First-principles data

compound	symmetry	system	theory	remark	ionization energy [eV]	experiment
4H-SiC	P63mc	(10-10) surface, 8.0 Å film, hydrogen-capped	HSE03	-	5.53	-
MgSb2O6	P42/mnm	(100) surface, 7.1 Å film	PBE0@PBE	-	9.89	-
rock-salt NaBr (110) surface	Fm-3m, cubic	8.4 Å thick	DFT-PBEsol	-	6.04	-
AlN	F-43m	(110) surface, 7.7 Å film	RPBE	-	5.32	AlN (P63mc): ionisation energy = 9.5 eV (air-exposed epitaxial film, unchanged after sputter and anneal, synchrotron ARUPS)
HfZrO4	Pmmn	(010) surface, 7.2 Å film	HSE06@PBE	-	7.17	-
SbBr3	C2/m	sheet, 4 layers	DFT (r2SCAN)	-	6.73	-
monoclinic GeSi<sub>2</sub>N<sub>4</sub> (010) surface	P2<sub>1</sub>/m, monoclinic	6.0 Å thick	DFT-PBE	-	6.17	-
rhombohedral Li<sub>2</sub>TaNbO<sub>6</sub> (11-20) surface	R-3, rhombohedral	10.4 Å thick	HSE06@PBE	doubtful: the cells may differ in a second way, such as a distortion that only some of them made, so their differences needn't come from the stated change	8.02	-
rhombohedral Be<sub>3</sub>ZnS<sub>2</sub>Te<sub>2</sub> (11-20) surface	R3m, rhombohedral	3.8 Å thick	vdW-DF-cx	-	6.09	-
Na4SnS4	P-421c	(001) surface, 3.5 Å film	DFT-PBE	-	5.33	-
WZ GaAs (10-10) surface	-	10.5 Å thick	DFT (r2SCAN)	-	5.13	GaAs (F-43m): ionisation energy = 5.5 eV (photoemission threshold)
orthorhombic GeSi<sub>3</sub>O<sub>8</sub> (001) surface	Immm, orthorhombic	9.2 Å thick	HSE06@PBE	-	8.86	-
trigonal Al<sub>3</sub>P<sub>2</sub>As (11-20) surface	P3m1, trigonal	9.8 Å thick	HSE06@PBE	-	6.01	-
NaHS	-	(100)-oriented film, ≈11-Å-thick layer with the outermost Na substituted by K, indices in the ordered crystal's lattice basis	DFT-PBEsol	-	4.06	-
cubic Cs<sub>2</sub>PtI<sub>6</sub> (111) surface	Fm-3m, cubic	19.5 Å thick	DFT-PBEsol	-	5.36	-
ZnSnO3	C2/m	(001) surface, 18.0 Å film	PBEsol+D3	-	7.60	-
orthorhombic GeSiO<sub>4</sub> (100) surface	Pmn2<sub>1</sub>, orthorhombic	4.2 Å thick	HSE06@PBE	-	8.58	-
tetragonal Li<sub>2</sub>PtF<sub>6</sub> (001) surface	P4<sub>2</sub>/mnm, tetragonal	4.6 Å thick	DFT-PBEsol	-	6.71	-
InCl	-	(001)-oriented film, approx. thickness 9 Å, Ag instead of the outermost In	DFT-PBE	-	6.10	-
tetragonal YSc<sub>2</sub>InN<sub>4</sub> (100) surface	I-4m2, tetragonal	9.3 Å thick	DFT-PBE	-	3.45	-
B1 YN (110) surface	-	10.4 Å thick	vdW-DF-C09	-	2.66	-
CdTe	-	(110)-oriented film, approx. thickness 12 Å, S instead of the outermost Te	DFT-PBE	-	5.42	-
2H-AlP (11-20) surface	-	7.7 Å thick	WC	-	5.88	-
diamond-cubic Ge (111) surface	Fd-3m, cubic	H-terminated 16.6 Å slab	DFT-PBEsol	-	4.39	-
wurtzite HgTe (10-10) surface	-	16.0 Å thick	DFT-PBE	-	4.92	HgTe (F-43m): ionisation energy = 5.5 eV (photoelectric threshold)
CdMnBrCl<sub>3</sub>	-	two-dimensional crystal	WC	doubtful	6.24	-
low cristobalite (SiO<sub>2</sub>)	-	(001) slab, 8.8 Å thick	PW91	-	7.90	SiO2 (amorphous): ionisation energy = 9.4 eV
Hf<sub>3</sub>Se<sub>2</sub>S<sub>3</sub>Te	-	two-dimensional crystal	PBE0@PBE	-	6.45	-
InGa2N3	Cmc21	(100) surface, 9.9 Å film	HSE06@PBE	-	6.84	-
2H-WTe2	P63/mmc	sheet, 3 layers	DFT (LDA)	-	4.73	-
orthorhombic LaSbO<sub>4</sub> (001) surface	Pbcn, orthorhombic	7.7 Å thick	PBE+D3	-	6.16	-
tetragonal Mg<sub>3</sub>H<sub>2</sub>Cl<sub>4</sub> (100) surface	I4/mmm, tetragonal	14.6 Å thick	DFT-PBEsol	-	7.34	-